{"compound": "Zr4TaWAu2", "space_group": "P4/mmm", "system": "1 + 1 superlattice", "method": "SevenNet-l3i5 (machine-learned potential)", "stiffness matrix element C44 [GPa]": 43.36, "Voigt-Reuss-Hill Poisson ratio ν_VRH": 0.414, "longitudinal acoustic velocity (polycrystalline average) [km s⁻¹]": 3.830, "polycrystalline transverse sound velocity [km s⁻¹]": 1.470, "Debye temperature from elastic constants [K]": 181.8}
{"compound": "CoGe₂", "space_group": "I4/mcm, No. 140", "method": "HSE", "computed bandgap [eV]": 0.00, "measured": "CoGe2 (phase not stated): band gap 0 eV (metallic, no gap)"}
{"compound": "CuAlTe2", "space_group": "I-42d", "method": "HSE", "E_form [eV per atom]": -0.51}
{"compound": "Mo₂Nb", "space_group": "P3̄m1, No. 164", "method": "r²SCAN+SOC", "density of states N(E) averaged over approximately E_F ± 0.4 eV [states/eV per atom]": 0.524}